First-principles data

r2SCAN gives the (110) surface of Ti3TaCoAl5 (space group P4mm) (4.0 Å film) a total magnetic moment per atom of 0.36 μB/atom.